Computed values

When Sr2CaO3 [P-3m1] is calculated with r2SCAN, the shear modulus is 64.3 GPa, the E-modulus is 159 GPa, the Poisson's ratio σ is 0.23, the density is 4.55 g/cm³, the bulk modulus under hydrostatic loading is 99.9 GPa and the AU is 0.03.

We ran r²SCAN+rVV10 on C₆H₆CdN₄ [P1̄] and found that its shear modulus is 5.9 GPa, its E-modulus is 15.1 GPa, its Poisson's ratio σ is 0.29, its density is 2.01 g/cm³, its bulk modulus under hydrostatic loading is 11.0 GPa and its AU is 1.7.

We ran r²SCAN+rVV10 on C₈H₁₂N₂O₈Zn [P2₁/c] and found that its shear modulus is 9.6 GPa, its E-modulus is 25.5 GPa, its Poisson's ratio σ is 0.32, its density is 1.96 g/cm³, its bulk modulus under hydrostatic loading is 20.5 GPa and its AU is 3.4.

We ran r²SCAN+U on BaCo(CO3)F2 [P63] and found that its shear modulus is 31.6 GPa, its E-modulus is 82.0 GPa, its Poisson's ratio σ is 0.30, its density is 4.85 g/cm³, its bulk modulus under hydrostatic loading is 63.7 GPa and its AU is 0.25.